First-principles data

Within r2SCAN+D3(BJ), Sn3TeS2Se3 (P3m1) (remark: without LO-TO splitting) is found to have a highest phonon wavenumber at q = 0 (without LO–TO splitting) of 323 1/cm.
Hf6MoWCo4 (I4/mmm) was studied in BEEF-vdW (remark: without LO-TO splitting), where its highest phonon wavenumber at q = 0 (without LO–TO splitting) equals 200 1/cm.